Simulation summary

According to DD-r²SCAN, a C interstitial (C_i) in monoclinic HfO2 (net spin 0 μB at charge +2 and 1 μB at charge +1) (remark: such values missed their lab check) has a relaxation energy (charge +2, from the geometry of charge +1) of 1.73 eV, a Huang Rhys factor (charge +2, from the geometry of charge +1) of 39, an effective phonon energy (charge +2, along the +2/+1 configuration coordinate) of 41 meV, a relaxation energy (charge +1, from the geometry of charge +2) of 1.43 eV, a Huang Rhys factor (charge +1, from the geometry of charge +2) of 32 and an effective phonon energy (charge +1, along the +2/+1 configuration coordinate) of 40 meV.